First-principles data

Compound, Symmetry, System, Method, Remark, Result
amorphous HfO₂ (6.7 F nm⁻²), -, "ligand transfer F* + SiCl4 → Cl* + SiFCl3, which hands Cl to a top Hf atom (originally bonded to 5 F and 1 O), 1.19 nm² cell", ωB97M-V//r²SCAN+rVV10, "not checked against measurements; one patch of a glass that a learned potential made; the surface is metastable, as it has a lower form", "adsorption energy E_ads prior to reaction, with negative values for exothermic adsorption -0.69 eV; reaction energy ΔE = E(separated products) − E(separated reactants) -0.30 eV; final-state energy before desorption, relative to the separated reactants -0.69 eV; E_des(product) 0.39 eV"
gas-phase dissociative ionization e⁻ + ZnEt(tBu) → ZnEt⁺ + tBu + 2 e⁻, -, -, ωB97M-V//ωB97X-D3(BJ), not checked against measurements, 0 K thermochemical limit for the reaction 9.46 eV
clean (111) facet of Cu, -, "reaction HfCl4 → HfCl3* + Cl* at a full inhibitor layer of (dimethylamino)dimethyl(octyl)silane (bound by SiMe2(nOct)(NMe2) → SiC12H28N* + ½ H2; 1.3 per nm²), less one molecule per cell,, 1.48 nm² cell, gas at 10 Pa", transition-state theory on r²SCAN+rVV10, "not checked against measurements; the product can fall back, so it assumes a further step that takes 1 s; with estimated vibrations", "log10 of net reaction events per site per second at 150 °C, disregarding competing reactions -2.0; log10 of net reaction events per site per second at 250 °C, disregarding competing reactions -1.5; log10 of net reaction events per site per second at 350 °C, disregarding competing reactions -1.5"
sinoite (Si₂N₂O), -, "Al interstitial migration, path: the lowest for long-range travel along one line, charge +1", DFT-HSE06, not checked against measurements, "lowest eigenvalue of the saddle-point elastic dipole tensor relative to the orientation-averaged ground state (positive for lattice expansion) -7.5 eV; middle principal value of the elastic dipole difference between the transition state and the orientational average of the ground state, positive for expansion -1.5 eV; ΔP_max, largest principal elastic dipole of the transition state after subtracting the orientation-averaged ground-state dipole (positive for dilatation of the crystal) 4.1 eV"
"CH₂F₂/Ge(100)-p(2×2), clean surface with buckled dimers", -, "coverage 0.78 per nm², intact", ωB97M-V//r²SCAN+rVV10, the same calculation in r2SCAN+rVV10 missed its lab check, binding energy to the surface (negative if bound) -0.39 eV
"substitutional hydrogen on an oxygen site, H_O, in amorphous indium gallium zinc oxide (In:Ga:Zn = 1:1:2)", -, "mean over sites, Fermi level at the conduction band minimum, against ½O2 and ½H2", DD-PBE0, "a learned potential made the glass; not checked against measurements; some of its traps are shallow in r2SCAN, and may ionise in a larger cell", ΔE_f (charge -1) 3.96 eV
"(0001)-oriented wurtzite-phase ZnO, surface-hydroxylated to 5.6 bridging OH groups/nm²", -, "surface Zn atom (bonded to 4 O; 1.3 Å below the adsorbate-free surface's top heavy atom; one of 3 alike) beside the adsorbed product of the step O-ZnEt* + O3 → O-Zn(CH2CH2-OOOH)* (earlier: ZnEt2 binds at O-H and loses Et as C2H6), coverage 0.92 per nm²", PBEsol ΔSCF on r²SCAN+rVV10 geometries, "its lab check passed, but had no case like this; the slab has an unscreened polarization field; the slab's own field lowers the top's lines by roughly 0.2 eV against the substrate's; the product may have lower forms", Zn 2p3/2 core-level shift with respect to the substrate line 0.26 eV
uncovered (110) face of molybdenum, -, "Cl atom (in Cl3Mo; bonded to Mo, and to Mo of the surface) of the adsorbed product of the step MoCl4* → MoCl3* + Cl* (earlier: MoCl5 dissociates at its bond to Cl), coverage 0.89 per nm²", PBEsol ΔSCF on r²SCAN+rVV10 geometries, "its lab check passed, but had no case like this; the product may have lower forms", "E_B(Cl 2p3/2) (E_F = 0, calibrated to one experimental line) 198.70 eV"
amorphous Si₃N₄ surface with 4.3 NH₂ nm⁻² and 4.3 NH nm⁻², -, "bis(ethylcyclopentadienyl)ruthenium adsorbed on a full inhibitor layer of butylamine (bound by BuNH2 → C4H11N*; 1.7 per nm²), 1.16 nm² cell", r²SCAN+rVV10, one patch of a glass that a learned potential made; the reference layer relaxed to a lower form; the slab has a lower form, "shortest H–N distance between the molecule and the surface (H in the molecule, N in the surface) 2.42 angstrom; z(Ru, precursor) − z(top heavy atom, undisturbed layer) 0.2 angstrom; Q_Bader(adsorbate) -0.01 e"
"vacancy-compensated Sr-doped Pca2₁ HfO₂, Sr on 6.25% of cation sites and vacancies on 3.12% of O sites", -, "(001) film at 0% biaxial strain, one quasi-random Hf30Sr2O62 cell", r²SCAN+rVV10, -, calculated density 10.065 g/cc; effective polar phonon wavenumber 299 1/cm
amorphous InGaZnO₄ cooled from the melt at 270 K/ps, -, "Ga atom (neighbours O at 1.78, 1.89, 2.00 and 2.02 Å; nearest metal Ga at 2.83 Å; 1.67 Å from the defect) at an O vacancy (charge +1; the missing O was bonded to 1 In and 2 Ga; nearest metals Ga at 1.5 Å, Ga at 1.7 Å, In at 2.4 Å, In at 3.4 Å and In at 3.7 Å)", DFT-r2SCAN, not checked against measurements; a learned potential made the glass; this method's Ga and In couplings were 30 to 70% too small in two measured radicals; the isotropic part lacks core polarization; this form is never the stable one in HSE06, Ga-69 isotropic HFCC 728 MHz; principal value of A(⁶⁹Ga) with the smallest magnitude 689 MHz; ⁶⁹Ga HFC tensor principal value of intermediate magnitude 691 MHz; gallium-69 principal hyperfine parameter A of largest magnitude 804 MHz
"CoSi₂(111) (bare, Si-Co-Si termination)", -, "surface Si atom (bonded to 3 Co and 3 Si, and to N of the adsorbate; 0.1 Å below the adsorbate-free surface's top heavy atom) beside intact adsorbed NH3, coverage 0.91 per nm²", PBEsol ΔSCF on r²SCAN+rVV10 geometries, "its lab check passed, but had no case like this", "E_B(Si 2p3/2) (E_F = 0, calibrated to one experimental line) 99.74 eV; Si 2p3/2 core-level shift with respect to the substrate line 0.16 eV"
wz-AlN with a cation-site Sb concentration of 25%, -, "stress-free, one quasi-random Al36Sb12N48 cell", DFT-HSE06, not checked against measurements, lattice constant a 3.250 angstrom; cell parameter c 5.159 angstrom
Ga in place of one Si atom in the top plane of the Ru/Si-terminated CsCl-type RuSi(110) surface, -, -, rev-vdW-DF2, -, Ga height above the topmost atoms of the clean surface 0.37 angstrom; shift of Ga from its lattice site 0.37 angstrom; nearest Ga–Ru separation 2.64 angstrom; nearest Ga–Si separation 2.91 angstrom; AIM atomic charge q_Ga 0.35 e; Δr_max (host atoms) 0.06 angstrom
"vacancy-compensated Mg-doped Pca2₁ Hf₀.₅Zr₀.₅O₂, Mg on 3.12% of cation sites and vacancies on 1.56% of O sites", -, "(111) film at +3% biaxial strain, one quasi-random Zr16Hf15MgO63 cell, single domain, axis 1 the long one and 3 along the polarization as counted from fluorite", DFT-r2SCAN, not checked against measurements, elastic constant C11 150 GPa; elastic constant C22 343 GPa; elastic constant C33 349 GPa; elastic constant C23 91 GPa; elastic constant C13 17 GPa; elastic constant C12 39 GPa
Hacac/Ir(111), -, Hacac: acetylacetone (enol), rev-vdW-DF2, -, change in zero-point energy upon adsorption 0.02 eV; net QTAIM charge on the adsorbate -0.27 e; work function shift on adsorption at 1 adsorbate per 1.03 nm² -1.32 eV; highest harmonic vibrational frequency of the adsorbate 3374 1/cm
the aqueous cleavage of the Ge-F bond of [GeF4-F]⁻ by acid hydrolysis with H3O⁺, -, "3 further explicit waters, etchant at 1 mol/L, associative path", ωB97M-V/SMD//B3LYP-D4, this method missed its lab check, contribution of the gas-phase electronic energy to Δ‡G at T = 25 °C -326.1 kJ/mol; continuum solvation contribution to the Gibbs energy of activation at 25 °C 318.9 kJ/mol; ZPE contribution to ΔG‡ at 25 °C 6.4 kJ/mol; thermal enthalpy contribution to ΔG‡ at 25 °C -4.9 kJ/mol; activation entropy term −TΔS‡ at 25 °C 62.9 kJ/mol
a free-standing (110) film of 3 cation layers cut from non-polar orthorhombic (Pbcn) ZrO2, -, "indexed on a 5.0 × 5.6 × 5.2 Å cell, bare", HSE06 on r²SCAN+rVV10 geometries, this method missed its lab check; the Pbcn crystal isn't quite a minimum; it may have no barrier to the lower form; only metastable; the k-mesh can miss a band edge, E_vac − E_VBM(bulk) averaged over both surfaces 7.36 eV
a-In-Ga-Zn-O (In:Ga:Zn = 2:1:2) containing an F_i defect, -, "at a site where it rests at charge -1 as a fluoride ion, with F bonded to Zn at 2.06 Å, In at 2.10 Å, Zn at 2.14 Å, Fermi level at the conduction band minimum, against ½F2", HSE06 (relaxed in HSE06), a learned potential made the glass; not checked against measurements; one site in one model; includes a lasting rearrangement of the glass, ΔE_f (charge -1) -2.84 eV
amorphous indium gallium zinc oxide with an atomic ratio of In:Ga:Zn = 1:3:6, -, "Ga atom (neighbours O at 1.81, 1.84 and 1.85 Å; H at 1.73 Å; nearest metal Zn at 2.95 Å; 1.73 Å from the defect) at an O vacancy holding two H (charge +2; as one H on metal and a hydroxyl; the missing O was bonded to 1 In, 1 Ga and 2 Zn; nearest metals Ga at 1.9 Å, Zn at 2.0 Å, Zn at 2.2 Å, In at 3.1 Å and Ga at 3.5 Å)", HSE06 on r²SCAN geometries, such values missed their lab check; a learned potential made the glass, ⁷¹Ga NMR quadrupolar coupling parameter C_Q 27.7 MHz; electric-field-gradient (EFG) asymmetry η 0.18
"dissociative (e,2e) reaction of gas-phase TaOCl leading to neutral TaO and the Cl⁺ ion", -, -, r²SCAN-D4//ωB97X-D3(BJ), not checked against measurements; a ground state's spin is unsure; lacks the spin-orbit correction, 0 K thermochemical limit for the reaction 17.80 eV
clean Ru(0001) single-crystal surface, -, "ordered monolayer of the carboxylic acid C5H10O2 (R-COOH → RCOO* + ½ H2, R = butyl), 4.54 molecules per nm², 2 per cell", rev-vdW-DF2, -, number of gauche defects in the tails 0 per cell; mean number of adsorbate–substrate bonds 2 per molecule; average O–Ru bond length (molecule–surface) 2.09 angstrom
an O vacancy with added 2 F near the interface of amorphous SiO2 on amorphous InGaZnO4 (model 2), -, 5.7 Å into the amorphous SiO2 from interface 1, DFT-r2SCAN, one site in one model; not checked against measurements, "DFT reaction energy of passivation against F₂ molecules, E_F at mid-gap in amorphous InGaZnO₄ (negative values exothermic) -9.24 eV; passivation reaction energy using 2 HF as the source and giving off H₂ (negative for exothermic), with E_F at mid-gap of amorphous InGaZnO₄ -3.60 eV"
Si₂H₆* + Cl* → SiH₃SiH₂* + HCl* on Si-terminated Mo₃Si(110), -, -, r²SCAN+rVV10//rev-vdW-DF2, not checked against measurements; an adsorbate has partly split, reaction energy at infinite separation of the adsorbed species 0.42 eV
"tetragonal ZrO₂:Ti (P42/nmc, Ti at 9.38% of cations)", -, "stress-free, one quasi-random Zr29Ti3O64 cell", DFT-PBEsol, "the same calculation in r2SCAN+rVV10 missed its lab check; the cell is held, and may deform if free", one third of the trace of the static dielectric tensor at fixed strain 55.5; smallest principal component of the clamped static dielectric tensor 20.4; middle eigenvalue of the static dielectric tensor at fixed strain 71.5; largest principal static dielectric constant at fixed strain 74.5
reactant complex of the gas-phase reaction HfCpCl3 + SiH3OH → Hf(OSiH3)CpCl2 + HCl, -, "singlet; second reactant: a molecular model of a lone silanol, in its smallest model; surface modeled: silica", ωB97X-D3(BJ), -, molar entropy at 298 K and 1 bar referenced to the isolated reactants -181.2 J/(mol K); net Hirshfeld charge on the first reactant moiety -0.12 e
the gas-phase dissociative ionization e⁻ + SeOF3 → SeF3 + O⁺ + 2 e⁻, -, -, B2GP-PLYP-D3(BJ)//ωB97X-D3(BJ), not checked against measurements, 0 K thermochemical limit for the reaction 16.21 eV
clean C54 TiSi₂(001) surface, -, "C atom (bonded to 3 H and In, and to Ti of the surface) of intact adsorbed InMe3, coverage 0.64 per nm²", r²SCAN ΔSCF on r²SCAN+rVV10 geometries, "not checked against measurements; the thin slab distorts; the surface is metastable, as it has a lower form; at best metastable, as a reacted form is lower", "C 1s CLS (ref.: C bonded to 3 H and In in InMe3 gas, WF of adsorbate-free surface added) -2.03 eV; initial-state part of the C 1s shift (relative to C bonded to 3 H and In in gaseous InMe3, after adding the adsorbate-free surface's work function) 0.43 eV; final-state (screening) part of the C 1s shift (relative to C bonded to 3 H and In in gaseous InMe3, after adding the adsorbate-free surface's work function) -2.46 eV"
ordered Hf₀.₅Zr₀.₅O₂, #7, "hafnium–oxygen divacancy, polar orthorhombic phase, Hf and Zr in alternate (001) planes, charge -3, spin 1/2, on the O site with 2 Hf and 1 Zr at a mean 2.11 Å, about C1 symmetry, nucleus: O with 1 Hf at 1.94 Å and 1 Zr at 1.99 Å, 3.07 Å from the atom with the most spin", DFT-HSE06, -, isotropic ¹⁷O hyperfine constant A_iso -9.43 MHz; ¹⁷O anisotropic HFCC A_aniso (A∥ = A_iso + 2A_aniso) -1.38 MHz; nuclear quadrupole coupling constant of ¹⁷O -0.88 MHz; EFG asymmetry (V_xx − V_yy)/V_zz 0.72; spin density integrated over the atom's Voronoi cell 0.036 electrons; atomic s spin population ρ_s (PAW sphere) 0.001 electrons
surface reaction CH₂CHC(O)CHCC(ads) + O(ads) → CHCHC(O)CHCC(ads) + OH(ads) on Rh(211), -, -, harmonic transition-state theory on rev-vdW-DF2, this method missed its lab check on barriers, "log10(k_f/s⁻¹) at 200 °C, per site at unit coverages 0.9; log10(k_f/s⁻¹) at 300 °C, per site at unit coverages 2.9; log10(k_f/s⁻¹) at 400 °C, per site at unit coverages 4.4; log10 of the reverse rate constant in s⁻¹ at 300 °C, per site at unit coverages 2.6"
gas-phase dissociative electron attachment e⁻ + InMe → In + CH3⁻, -, -, B2GP-PLYP-D3(BJ)//ωB97X-D3(BJ), not checked against measurements, 0 K thermochemical limit for the reaction 2.22 eV
CH₃CH₂CHC(ads) → CH₃CHCHC(ads) + H(ads) on Al-terminated θ-phase CuAl₂(001), -, -, r²SCAN+rVV10//rev-vdW-DF2, the same calculation in rev-vdW-DF2 missed its lab check, forward activation barrier from the adsorbed reactant 1.09 eV